Simulation summary

With RPBE, we obtain for titanium cluster (n = 4) on a bare RuAl(110) substrate (lowest-lying isomer found, unreacted with the support) (remark: the same calculation in r2SCAN+rVV10 missed its lab check) a binding energy per atom against isolated adatoms (positive if bound) of -0.29 eV, an energy to detach one atom as an isolated adatom of -0.47 eV, an energy per atom relative to the bulk metal of -0.27 eV, a binding energy per atom against free atoms (positive if bound) of 5.08 eV and an energy to split into adsorbed clusters of 2 and 2 atoms of -0.71 eV.
With HISS, we obtain for a H interstitial defect in cubic Sc₂O₃ (total spin moment of 1 μB in the 0 charge state and 0 μB in the -1 charge state) (remark: one charge is never the lowest (negative U); such values missed their lab check) a relaxation energy (charge 0, from the geometry of charge -1) of 1.68 eV, a Huang Rhys factor (charge 0, from the geometry of charge -1) of 35, an effective phonon energy (charge 0, along the 0/-1 configuration coordinate) of 45 meV, a relaxation energy (charge -1, from the geometry of charge 0) of 1.81 eV, a Huang Rhys factor (charge -1, from the geometry of charge 0) of 36 and an effective phonon energy (charge -1, along the 0/-1 configuration coordinate) of 47 meV.